Calculated properties

Within optB88-vdW//r²SCAN+rVV10, dicarbonyl(methylcyclopentadienyl)(nitrosyl)molybdenum adsorbed on a full inhibitor layer of bis(dimethylamino)dimethylsilane (bound by SiMe2(NMe2)2 + H* → SiC4H12N* + C2H7N; 1.8 per nm²), less one molecule per cell, on a-Al2O3 slab with 7.2 surface OH per nm² (1.11 nm² cell) (remark: not checked against measurements; one patch of a glass that a learned potential made; the slab has a lower form) is found to have a molecular adsorption energy, E(surface + molecule) − E(surface) − E(molecule) of -1.21 eV.
Within rev-vdW-DF2//r²SCAN+rVV10, tricarbonyl(trimethylenemethane)ruthenium adsorbed on a full inhibitor layer of butylamine (bound by BuNH2 → C4H10N* + ½ H2; 5.6 per nm²), less one molecule per cell, on bare TiN(100) (1.78 nm² cell) (remark: not checked against measurements; its electronic state is in doubt) is found to have a molecular adsorption energy, E(surface + molecule) − E(surface) − E(molecule) of -0.63 eV.
Within rev-vdW-DF2//r²SCAN+rVV10, MoCl5 adsorbed on a full inhibitor layer of 1,2-ethanedithiol (bound by ethanedithiol + NH2* → C2H5S2* + NH3; 3.4 per nm²), less one molecule per cell, on a-Si3N4 with 4.3 NH2/nm² and 4.3 NH/nm² (1.16 nm² cell) (remark: not checked against measurements; one patch of a glass that a learned potential made; the reference layer relaxed to a lower form; the slab has a lower form) is found to have a molecular adsorption energy, E(surface + molecule) − E(surface) − E(molecule) of -1.20 eV.
HfCl4 adsorbed on a full inhibitor layer of bis(dimethylamino)dimethylsilane (bound by SiMe2(NMe2)2 → SiC6H17N2* + ½ H2; 1.9 per nm²) on clean (0001) facet of Ru (1.57 nm² cell) was studied in r²SCAN+rVV10 (remark: not checked against measurements), where its molecular adsorption energy, E(surface + molecule) − E(surface) − E(molecule) equals -0.86 eV.
MoCl5 adsorbed on a full inhibitor layer of ethanol (bound by EtOH → C2H5O* + ½ H2; 4.2 per nm²) on bare Pt(111) (1.67 nm² cell) was studied in optB88-vdW//r²SCAN+rVV10 (remark: not checked against measurements; the reference layer relaxed to a lower form), where its molecular adsorption energy, E(surface + molecule) − E(surface) − E(molecule) equals -0.92 eV.
HfCl4 adsorbed on clean CoSi2(111) whose top three atomic planes are Si, Co and Si, in that order (1.10 nm² cell) was studied in RPBE//r²SCAN+rVV10 (remark: not checked against measurements), where its molecular adsorption energy, E(surface + molecule) − E(surface) − E(molecule) equals 0.56 eV.
Within optB88-vdW//r²SCAN+rVV10, Mo(CO)6 adsorbed on a full inhibitor layer of bis(dimethylamino)dimethylsilane (bound by SiMe2(NMe2)2 → SiC6H17N2* + ½ H2; 2.0 per nm²) on clean (110) facet of Mo (1.54 nm² cell) (remark: not checked against measurements) is found to have a molecular adsorption energy, E(surface + molecule) − E(surface) − E(molecule) of -0.66 eV.
Tricarbonyl(2,3-dimethylbutadiene)ruthenium adsorbed on a full inhibitor layer of (dimethylamino)trimethylsilane (bound by SiMe3(NMe2) + H* → SiC3H9* + C2H7N; 2.8 per nm²) on a-SiO2 slab with 4.1 surface OH per nm² (1.45 nm² cell) was studied in rev-vdW-DF2//r²SCAN+rVV10 (remark: not checked against measurements; one patch of a glass that a learned potential made; the slab has a lower form), where its molecular adsorption energy, E(surface + molecule) − E(surface) − E(molecule) equals -0.51 eV.
Within rev-vdW-DF2//r²SCAN+rVV10, butanethiol adsorbed on clean (110) facet of W (1.13 nm² cell) (remark: this method missed its lab check on desorption) is found to have a molecular adsorption energy, E(surface + molecule) − E(surface) − E(molecule) of -1.87 eV.
Trichloro(cyclopentadienyl)hafnium adsorbed on a full inhibitor layer of butanethiol (bound by BuSH → C4H9S* + ½ H2; 6.1 per nm²) on clean (111) facet of Cu (1.48 nm² cell) was studied in optB88-vdW//r²SCAN+rVV10 (remark: not checked against measurements), where its molecular adsorption energy, E(surface + molecule) − E(surface) − E(molecule) equals -0.53 eV.
Butanethiol adsorbed on clean (111) facet of Ir (1.02 nm² cell) was studied in RPBE//r²SCAN+rVV10 (remark: not checked against measurements), where its molecular adsorption energy, E(surface + molecule) − E(surface) − E(molecule) equals -0.32 eV.
Within optB88-vdW//r²SCAN+rVV10, butanethiol adsorbed on (3 NH2 + 1 NH3) per 4 top Al atoms on AlN(0001) (1.00 nm² cell) (remark: not checked against measurements; the polar slab has an unscreened field) is found to have a molecular adsorption energy, E(surface + molecule) − E(surface) − E(molecule) of -0.66 eV.